Simulation summary

When [Ce(C5H7O2)(H2O)6]³⁺(aq) (square antiprismatic, singlet, ligand bound by 2 carbonyl O; ligand, in any protonation state: acetylacetonate) is calculated with ωB97M-V/SMD//B3LYP-D4 with no outer waters, the WBO(Ce–O, ligand carbonyl) is 0.81, the minimum Ce–water Wiberg bond order is 0.38 and the highest WBI among the Ce–H2O bonds is 0.41.